Calculated properties

Formula  Functional  Average on-site force constant of Lu [N/m]  Average on-site force constant of Se [N/m]
Sc2S3-type Lu2Se3  r2SCAN+rVV10  131  109